Calculated properties

At the DFT (r2SCAN) level, Li2CuF6 (Pnnm) shows an electrons per atom (filled shells, Cu 3d) of 8.6, a band centre from the valence band top (filled shells, Cu 3d) of -4.21 eV, an electrons per atom (filled shells, F 2p) of 5.6 and a band centre from the valence band top (filled shells, F 2p) of -2.06 eV.

At the DFT (r2SCAN) level, orthorhombic intermetallic Ni5In3Sn2 (No. 63) shows an electrons per atom (filled shells, Ni 3d) of 8.9, a band centre from the Fermi level (filled shells, Ni 3d) of -1.86 eV, an electrons per atom (filled shells, In 5s) of 1.1, a band centre from the Fermi level (filled shells, In 5s) of -6.27 eV, an electrons per atom (filled shells, In 5p) of 2.2 and a band centre from the Fermi level (filled shells, In 5p) of -4.01 eV.

At the DFT (r2SCAN) level, monoclinic intermetallic Rh3Zn2In2 (No. 12) shows an electrons per atom (filled shells, In 5p) of 2.2 and a band centre from the Fermi level (filled shells, In 5p) of -3.66 eV.

According to r²SCAN+U, orthorhombic iron tetrafluoride (No. 19) has an electrons per atom (filled shells, Fe 3d) of 5.5, a band centre from the valence band top (filled shells, Fe 3d) of -5.34 eV, an electrons per atom (filled shells, F 2p) of 5.5 and a band centre from the valence band top (filled shells, F 2p) of -2.21 eV.

At the r²SCAN+U level, monoclinic FeP4O12 (No. 15) shows an electrons per atom (filled shells, Fe 3d) of 5.6, a band centre from the valence band top (filled shells, Fe 3d) of -5.98 eV, an electrons per atom (filled shells, P 3p) of 1.1, a band centre from the valence band top (filled shells, P 3p) of -5.99 eV, an electrons per atom (filled shells, O 2p) of 5.0 and a band centre from the valence band top (filled shells, O 2p) of -3.21 eV.

According to r²SCAN+U, trigonal potassium cobalt technetium oxide (KCoTc2O8) (No. 147) has an electrons per atom (filled shells, K 3p) of 6.0, a band centre from the Fermi level (filled shells, K 3p) of -14.35 eV, an electrons per atom (filled shells, Co 3d) of 7.2, a band centre from the Fermi level (filled shells, Co 3d) of -4.13 eV, an electrons per atom (filled shells, Tc 4d) of 4.3 and a band centre from the Fermi level (filled shells, Tc 4d) of -7.38 eV.

At the DFT (r2SCAN) level, Y2Rh3Ga9 (Cmcm) shows an electrons per atom (filled shells, Ga 4p) of 2.1 and a band centre from the Fermi level (filled shells, Ga 4p) of -3.68 eV.

According to DFT (r2SCAN), rhombohedral Cs3In(SO4)3 (No. 161) has an electrons per atom (filled shells, S 3p) of 1.2, a band centre from the valence band top (filled shells, S 3p) of -5.77 eV, an electrons per atom (filled shells, O 2p) of 4.9 and a band centre from the valence band top (filled shells, O 2p) of -2.53 eV.

At the DFT (r2SCAN) level, Nd2PdGa12 (P4/nbm) shows an electrons per atom (filled shells, Nd 5d) of 2.2, a band centre from the Fermi level (filled shells, Nd 5d) of -2.69 eV, an electrons per atom (filled shells, Pd 4d) of 9.2, a band centre from the Fermi level (filled shells, Pd 4d) of -4.33 eV, an electrons per atom (filled shells, Ga 4s) of 1.0 and a band centre from the Fermi level (filled shells, Ga 4s) of -6.67 eV.

According to DFT (r2SCAN), Ni8Rh6Pt (P-1) has an electrons per atom (filled shells, Ni 3d) of 8.7, a band centre from the Fermi level (filled shells, Ni 3d) of -2.24 eV, an electrons per atom (filled shells, Rh 4d) of 8.3, a band centre from the Fermi level (filled shells, Rh 4d) of -2.99 eV, an electrons per atom (filled shells, Pt 5d) of 8.9 and a band centre from the Fermi level (filled shells, Pt 5d) of -3.95 eV.

At the r²SCAN+rVV10 level, C17H11N3O3 (P21) shows an electrons per atom (filled shells, C 2p) of 2.7, a band centre from the valence band top (filled shells, C 2p) of -5.28 eV, an electrons per atom (filled shells, H 1s) of 0.7, a band centre from the valence band top (filled shells, H 1s) of -6.08 eV, an electrons per atom (filled shells, O 2p) of 4.5 and a band centre from the valence band top (filled shells, O 2p) of -4.08 eV.

According to r²SCAN+U, monoclinic BaMo2O3(PO4)(P2O7) (No. 9) has an electrons per atom (filled shells, Ba 5p) of 6.0, a band centre from the valence band top (filled shells, Ba 5p) of -11.22 eV, an electrons per atom (filled shells, Mo 4d) of 3.4, a band centre from the valence band top (filled shells, Mo 4d) of -5.16 eV, an electrons per atom (filled shells, P 3p) of 1.1 and a band centre from the valence band top (filled shells, P 3p) of -6.24 eV.

At the r²SCAN+rVV10 level, trigonal rubidium lithium osmium chloride (RbLiOsCl6) (No. 149) shows an electrons per atom (filled shells, Rb 4p) of 6.0, a band centre from the valence band top (filled shells, Rb 4p) of -10.37 eV, an electrons per atom (filled shells, Os 5d) of 6.0, a band centre from the valence band top (filled shells, Os 5d) of -3.61 eV, an electrons per atom (filled shells, Cl 3p) of 5.5 and a band centre from the valence band top (filled shells, Cl 3p) of -3.36 eV.

At the DFT (r2SCAN) level, orthorhombic intermetallic Ti4Pt3Cu4 (No. 71) shows an electrons per atom (filled shells, Ti 3d) of 2.9, a band centre from the Fermi level (filled shells, Ti 3d) of -2.21 eV, an electrons per atom (filled shells, Pt 5d) of 8.9, a band centre from the Fermi level (filled shells, Pt 5d) of -4.22 eV, an electrons per atom (filled shells, Cu 3d) of 9.7 and a band centre from the Fermi level (filled shells, Cu 3d) of -3.32 eV.

According to DFT (r2SCAN), orthorhombic intermetallic La2Cu5Au5 (No. 47) has an electrons per atom (filled shells, Au 5d) of 9.6 and a band centre from the Fermi level (filled shells, Au 5d) of -5.11 eV.

At the DFT (r2SCAN) level, orthorhombic intermetallic Rh3Zn3Ga (No. 65) shows an electrons per atom (filled shells, Rh 4d) of 8.7, a band centre from the Fermi level (filled shells, Rh 4d) of -2.29 eV, an electrons per atom (filled shells, Zn 3d) of 10, a band centre from the Fermi level (filled shells, Zn 3d) of -6.99 eV, an electrons per atom (filled shells, Ga 4s) of 1.3 and a band centre from the Fermi level (filled shells, Ga 4s) of -6.94 eV.

At the DFT (r2SCAN) level, tetragonal intermetallic Y5Ru2Bi (No. 140) shows an electrons per atom (filled shells, Bi 6p) of 3.9 and a band centre from the Fermi level (filled shells, Bi 6p) of -2.96 eV.

At the DFT (r2SCAN) level, MgIrF6 (P312) shows an electrons per atom (filled shells, Ir 5d) of 6.4, a band centre from the valence band top (filled shells, Ir 5d) of -3.22 eV, an electrons per atom (filled shells, F 2p) of 5.6 and a band centre from the valence band top (filled shells, F 2p) of -4.65 eV.

At the r²SCAN+U level, Ba2UMoO6 (Fm-3m) shows an electrons per atom (filled shells, Mo 4d) of 4.0, a band centre from the valence band top (filled shells, Mo 4d) of -3.05 eV, an electrons per atom (filled shells, O 2p) of 4.9 and a band centre from the valence band top (filled shells, O 2p) of -3.73 eV.

According to DFT (r2SCAN), rhombohedral Sc8As3Se4S (No. 166) has an electrons per atom (filled shells, Se 4p) of 4.8, a band centre from the Fermi level (filled shells, Se 4p) of -4.89 eV, an electrons per atom (filled shells, S 3p) of 4.8 and a band centre from the Fermi level (filled shells, S 3p) of -5.60 eV.

At the DFT (r2SCAN) level, monoclinic Ac4TiO4Se4 (No. 12) shows an electrons per atom (filled shells, Ac 6d) of 1.3, a band centre from the valence band top (filled shells, Ac 6d) of -2.76 eV, an electrons per atom (filled shells, Ac 5f) of 0.5, a band centre from the valence band top (filled shells, Ac 5f) of -2.24 eV, an electrons per atom (filled shells, Ti 3d) of 2.2 and a band centre from the valence band top (filled shells, Ti 3d) of -3.10 eV.

At the DFT (r2SCAN) level, Au5Zn4Ga (P4/mmm) shows an electrons per atom (filled shells, Ga 4p) of 2.4 and a band centre from the Fermi level (filled shells, Ga 4p) of -4.47 eV.

According to DFT (r2SCAN), orthorhombic intermetallic Sr6Ga2Bi (No. 71) has an electrons per atom (filled shells, Bi 6p) of 4.8 and a band centre from the Fermi level (filled shells, Bi 6p) of -2.21 eV.

At the DFT (r2SCAN) level, orthorhombic NaPaOS2 (No. 63) shows an electrons per atom (filled shells, Pa 6d) of 2.1, a band centre from the valence band top (filled shells, Pa 6d) of -4.33 eV, an electrons per atom (filled shells, Pa 5f) of 1.6, a band centre from the valence band top (filled shells, Pa 5f) of -2.43 eV, an electrons per atom (filled shells, O 2p) of 4.6 and a band centre from the valence band top (filled shells, O 2p) of -4.05 eV.